Simulation summary

* hydroxylated monoclinic HfO2(-111), with 2.3 terminal OH and 2.3 bridging OH per nm², after adsorbing 3.1 HF per nm², removal of one surface atom as HfF4(g), 1.31 nm² cell: rev-vdW-DF2//r2SCAN+rVV10 (remark: not checked against measurements; an upper bound) removal energy (at the easiest site found, with any ligands taken from the surface) 6.85 eV
* methyl-functionalized amorphous SiO2 (model of SiOCH) with 2.8 Si-CH3/nm² and 1.4 OH/nm², reaction OH* + Si(OH)(OtBu)3 → C12H27O4Si* + H2O (Si(OH)(OtBu)3 = tris(tert-butoxy)(hydroxy)silane), surface cell area 1.45 nm², p = 10 Pa: transition-state theory on optB88-vdW//r2SCAN+rVV10 (remark: r2SCAN+rVV10 missed its lab check on sticking probabilities; one patch of a glass that a learned potential made; the slab may have a lower form; with estimated vibrations) log10 of the rate constant of the reaction from the adsorbed state in s⁻¹ (250 °C) -1.9
* orthorhombic-phase (100) Hf0.5Zr0.5O2 on top of a-SiO2, O atom (bonded to 2 Hf at 2.03 to 2.17 Å and 1 Zr at 2.16 Å; 5.7 Å into the orthorhombic Hf0.5Zr0.5O2 from the interface) in a stack: HSE06 (remark: one small model of the interface; the alloy is an ordered stand-in) intrinsic-atomic-orbital (IAO) charge of O (ground state) -0.80 e
* an isolated pair of neutral B and Pt atoms, lowest electronic state found, relative to the separate atoms: scalar-relativistic Hartree-Fock (remark: not checked against measurements; lacks spin-orbit coupling, which matters here) interaction energy (1.4 Å apart) 1.146 eV, interaction energy (1.5 Å apart) -0.930 eV